Ta3GaO9 (Pmma) by HSE06 => atomic volume 12 A^3/atom
MoFeLaCaO6 (P21) by r²SCAN+U => density 5.81 g/cm3, formation energy with respect to competing phases 16 meV/atom
V2Se (P4/nmm) by r²SCAN+rVV10 => density 6.30 g/cm3, formation energy with respect to competing phases 172 meV/atom, cohesive energy (E_coh) 4.73 eV atom⁻¹, DOS at the Fermi level 0.51 per eV per atom
Y16Hf4N21 (P1), no spin by r2SCAN => formation energy from the elements -1.9 eV atom⁻¹
KCuO2 (Cmcm) by r2SCAN => formation energy from the elements -1.2 eV atom⁻¹
(001) ScBa2LiO4 surface (P4/mmm) by r²SCAN+U => work function Φ 1.9 eV
GaHf4C2 (Cmcm) by r²SCAN+rVV10 => bulk modulus K 179 GPa
CaHfIr2 (Fm-3m) by r2SCAN => atomic volume 18 A^3/atom